Simulation summary

When the formation of [WOF4(H2O)] and H2O from [WOF3(OH)(H2O)] and HF in aqueous solution is calculated with r²SCAN-D4/SMD//B3LYP-D4 with no outer waters (remark: not checked against measurements, and ωB97M-V/SMD's mean absolute error on binding constants is 8.1 log units), the log Keq at 25 °C is 2.3.

When the aqueous equilibrium [Ti(C2H4NO2)(OH)3(H2O)] + C2H5NO2 ⇌ [Ti(C2H4NO2)2(OH)2] + 2 H2O (ligand, in any protonation state: glycinate) is calculated with r²SCAN-D4/SMD//B3LYP-D4 with no outer waters (remark: not checked against measurements, and ωB97M-V/SMD's mean absolute error on binding constants is 8.1 log units), the log Keq at 25 °C is 2.6.

When the aqueous-phase ligand substitution step [RuO(H2O)5]²⁺ + HF ⇄ [RuF(OH)(H2O)4]²⁺ + H2O is calculated with PBE0-D3(BJ)/SMD//B3LYP-D4 with no outer waters (remark: not checked against measurements, and ωB97M-V/SMD's mean absolute error on binding constants is 8.1 log units), the log Keq at 25 °C is -1.7.

We ran LC-ωPBE-D3(BJ)/SMD//B3LYP-D4 with no outer waters on the exchange reaction C3H4O4 + [TeO(OH)5]⁻ ⇌ H2O + [Te(C3H2O4)(OH)5]⁻ in aq. solution (ligand, in any protonation state: malonate) (remark: not checked against measurements, and ωB97M-V/SMD's mean absolute error on binding constants is 8.1 log units) and found that its log Keq at 25 °C is 2.2.

We ran ωB97M-V/SMD//B3LYP-D4 with no outer waters on the formation of [CrO(O2)2(H2O)] and H2O from [CrO2(O2)(H2O)] and H2O2 in aqueous solution (ligand, in any protonation state: peroxide) (remark: not checked against measurements, and ωB97M-V/SMD's mean absolute error on binding constants is 8.1 log units) and found that its log Keq at 25 °C is 5.4 and its standard reaction Gibbs energy at 25 °C is -31.1 kJ/mol.

When the aqueous equilibrium [Ti(OH)4(H2O)2] + HSO3⁻ + H⁺ ⇌ [Ti(SO3)(OH)2(H2O)2] + 2 H2O (ligand, in any protonation state: sulfite) is calculated with r²SCAN-D4/SMD//B3LYP-D4 with 12 explicit outer waters (remark: not checked against measurements, and ωB97M-V/SMD's mean absolute error on binding constants is 1.8 log units), the log Keq at 25 °C is 6.7.

We ran ωB97M-V/C-PCM//B3LYP-D4 with no outer waters on the displacement of 3 H2O from [Zr(OH)2(H2O)6]²⁺(aq) by C5H8O2(aq) to form [Zr(C5H7O2)(OH)(H2O)4]²⁺(aq) (ligand, in any protonation state: acetylacetonate) (remark: not checked against measurements, and ωB97M-V/SMD's mean absolute error on binding constants is 8.1 log units) and found that its log Keq at 25 °C is 9.6.

We ran r²SCAN-D4/SMD//B3LYP-D4 with 12 explicit outer waters on the reaction [WO4]²⁻ + C2H5NO2 ⇌ [WO3(C2H4NO2)(OH)]²⁻ in aqueous solution (ligand, in any protonation state: glycinate) (remark: not checked against measurements, and ωB97M-V/SMD's mean absolute error on binding constants is 1.8 log units) and found that its log Keq at 25 °C is -1.4.